First-principles data

[DFT-PBEsol] CuAu-type MgIn, (110) surface plane, 13.7 Å film: E_surf = 0.68 J/m2
[DFT-PBE] zinc-blende BN, Si-on-B substitution (Si_B), 1 in 27: substitutional energy = 5.09 eV
[MEAM (force field)] Ti3Pd5 [No. 123], (110) surface plane, 9.3 Å film: E_surf = 1.99 J/m2
[PET-OMat-S (machine-learned potential)] FeNi2 [No. 139] (remark: without LO-TO splitting): maximum zone-center phonon frequency (no LO-TO splitting) = 281 cm^-1
[r2SCAN+SOC] Hf2CN [P-3m1], (10-10) surface, 8.2 Å film (remark: doubtful: it includes the strain energy of another functional's geometry): E_surf = 2.68 J/m2
[DFT-PBEsol] Mg2SSe [No. 115]: static dielectric constant = 7.0
[DFT (r2SCAN)] Pd2Se3S [Pc], As substituting for Se (site 2 of 3), 8.33% As: N(E) within ~0.4 eV of EF = 0.536 states/eV per atom
[PBE+D3(BJ)] Se [No. 152], neutral Li interstitial (Li_i), 27-atom cell, from the pure elements: formation energy = -0.59 eV